Simulation summary

At the r²SCAN level, V4AlC3 MAX phase (space group P63/mmc) shows a ħω_ph at 50% of cumulative ρ(77 K) of 29 meV.
According to r²SCAN, La2Cu2In intermetallic (space group #127) has a ħω_ph at 50% of cumulative ρ(77 K) of 6.9 meV.
At the r²SCAN level, molybdenum nitride (Mo2N) (space group #59) shows a ħω_ph at 50% of cumulative ρ(77 K) of 22 meV.
At the r²SCAN level, CaZn2Al2 intermetallic (space group #139) shows a ħω_ph at 50% of cumulative ρ(77 K) of 14 meV.
At the PBEsol+SOC level, barium palladium platinum antimonide (BaPdPtSb2) (space group #139) shows a ħω_ph at 50% of cumulative ρ(77 K) of 8.3 meV.
According to r²SCAN, Ta2Co intermetallic (space group #140) has a ħω_ph at 50% of cumulative ρ(77 K) of 12 meV.
At the PBEsol+SOC level, CaLaPtZn intermetallic (space group #38) shows a ħω_ph at 50% of cumulative ρ(77 K) of 7.6 meV.
According to PBEsol+SOC, A15 BiNb3 has a ħω_ph at 50% of cumulative ρ(77 K) of 20 meV.
According to r²SCAN, palladium selenide (Pd3Se2) (space group #155) has a ħω_ph at 50% of cumulative ρ(77 K) of 13 meV.
At the r²SCAN level, B2 MgAg (space group Pm-3m) shows a ħω_ph at 50% of cumulative ρ(77 K) of 8.8 meV.
At the r²SCAN level, 4H-Cu (space group P63/mmc) shows a ħω_ph at 50% of cumulative ρ(77 K) of 17 meV.
According to r²SCAN, L12 LaPb3 (space group Pm-3m) has a ħω_ph at 50% of cumulative ρ(77 K) of 6.5 meV.
At the r²SCAN level, lanthanum iron cobalt carbide (LaFeCoC2) (space group #119) shows a ħω_ph at 50% of cumulative ρ(77 K) of 14 meV.
At the r²SCAN level, In2Ni3Se2 shandite shows a ħω_ph at 50% of cumulative ρ(77 K) of 10 meV.
At the r²SCAN level, Zr2CS MAX phase (space group P63/mmc) shows a ħω_ph at 50% of cumulative ρ(77 K) of 22 meV.
According to r²SCAN, lanthanum ruthenium boride (LaRu2B2) (space group #70) has a ħω_ph at 50% of cumulative ρ(77 K) of 12 meV.
At the r²SCAN level, C49 HfGe2 shows a ħω_ph at 50% of cumulative ρ(77 K) of 14 meV.
At the r²SCAN level, Ca2Rh2Al (space group Immm) shows a ħω_ph at 50% of cumulative ρ(77 K) of 10 meV.
At the r²SCAN level, Sc3P2 (space group Pnma) shows a ħω_ph at 50% of cumulative ρ(77 K) of 20 meV.
At the r²SCAN level, Zr5Ge3N (space group P63/mcm) shows a ħω_ph at 50% of cumulative ρ(77 K) of 14 meV.
At the r²SCAN level, scandium ruthenium germanide (ScRuGe) (space group #189) shows a ħω_ph at 50% of cumulative ρ(77 K) of 12 meV.
At the r²SCAN level, HfTaN (space group P4/nmm) shows a ħω_ph at 50% of cumulative ρ(77 K) of 13 meV.
At the r²SCAN level, barium gallium germanide (Ba3GaGe3) (space group #44) shows a ħω_ph at 50% of cumulative ρ(77 K) of 7.5 meV.
At the r²SCAN level, scandium platinum silicide (ScPt5Si) (space group #123) shows a ħω_ph at 50% of cumulative ρ(77 K) of 12 meV.